Calculated properties

the reaction Rh(cyclo[CCHCHCHCH])* → Rh* + cyclo[CCHCHCHCH]* on Si-terminated MnP-type RhSi(011) (axes b < a < c) precovered with 15.2 Si per nm², 1.58 nm² cell; rev-vdW-DF2 (remark: the saddle has no imaginary mode on a rigid slab; the surface itself rearranges); breaking Rh-C bond distance at the TS 2.84 Å; net Bader charge of the adsorbate at the transition state -2.18 e; zero-point energy correction to the forward activation energy -0.04 eV
the reaction Rh(CH2CHCH2)(CO)2* → Rh(CO)2* + CH2CHCH2* on Al/Rh-terminated RhAl(110) precovered with 5.9 CH3 per nm², 1.01 nm² cell; rev-vdW-DF2 (remark: the barrier may be too high, as the path starts above the reactants' lowest state; the layer rearranges into a higher form than its reference, and a lower one may exist; the saddle is mainly another motion than the bond's breaking); breaking Rh-C bond distance at the TS 2.65 Å; magnitude of the imaginary vibrational wavenumber at the saddle point, slab kept rigid 133 1/cm; net Bader charge of the adsorbate at the transition state -1.44 e; zero-point energy correction to the forward activation energy -0.06 eV
reaction Rh(cod)(Cp)* + O* → Rh(cod)* + cyclo[CH(O)CHCHCHCH]* on Rh(211) precovered with 7.9 O per nm², 1.78 nm² cell, cod: 1,5-cyclooctadiene; rev-vdW-DF2 (remark: the barrier may be too high, as the path starts above the reactants' lowest state; the barrier may be too low, as DFT didn't follow the whole path; DFT didn't follow the whole path); breaking Rh-C bond distance at the TS 2.21 Å; length of the forming C-O bond in the transition state 2.05 Å; magnitude of the imaginary vibrational wavenumber at the saddle point, slab kept rigid 321 1/cm; net Bader charge of the adsorbate at the transition state -0.13 e; zero-point energy correction to the forward activation energy 0.00 eV